## CsKTe [P4/nmm, no. 129]
r2SCAN+rVV10 results
formation energy: -1.25 eV/atom

## NbPd3 [P6_3/mmc, no. 194]
r2SCAN results
formation energy: -0.41 eV/atom